1. trigonal ordered MoS1.5Se0.5 [P3m1, No. 156]: PBE+D3(BJ) elastic constant C33 66.27 GPa, elastic constant C44 21.56 GPa, Poisson's ratio (Hill average) 0.205
2. MgBe2As2 [P-3m1], on the lattice of MgBe2P2: DFT (PBE) (remark: doubtful: the gap is so narrow that the bands may be crossed or inverted) theoretical band gap 0.14 eV